DFT results

Within r²SCAN, ZrIrZn (Pnma) is found to have a bulk modulus of 164 GPa.

Within r²SCAN, Ca3In2O6 (Pmc21) is found to have a bulk modulus of 125 GPa.

Within r²SCAN, ordered LiMg0.5Zn0.5 (F-43m) is found to have a bulk modulus of 34 GPa.

Within r2SCAN+rVV10, Ge2SiSe6 (C2/c) is found to have a bulk modulus of 28 GPa.

Ag2InTe3 (Imm2) was studied in r2SCAN+rVV10, where its bulk modulus equals 46 GPa.

Cu5Ge (R32) was studied in r2SCAN+rVV10, where its bulk modulus equals 158 GPa.

YAg2 (I4/mmm) was studied in r²SCAN, where its bulk modulus equals 82 GPa.

Ta16C8SbAs7 (P-6m2) was studied in r²SCAN, where its bulk modulus equals 227 GPa.